DFT results

compound & system & theory & remark & In 1s XPS binding energy shift (initial-state approximation) referenced to the mean of all In sites in the defect-free film [eV] & In 1s binding energy shift in the initial-state approximation, relative to the same atom without the defect [eV] \\
\hline
low-density a-InGaZnO4 (ρ = 5.24 g/cm³) & In atom (bonded to 4 O; to 5 O without the defect; 2.58 Å from the defect) at an O vacancy (charge +2; the missing O was bonded to 1 In, 1 Ga and 1 Zn; nearest metals In at 2.6 Å, Zn at 2.9 Å and Zn at 3.4 Å) & DFT (r2SCAN) & not checked against measurements; a learned potential made the glass; includes a lasting rearrangement of the glass; without the cell's charged background, about 0.2 eV higher per unit of positive charge; with the core hole its sign may differ & 1.02 & 0.59 \\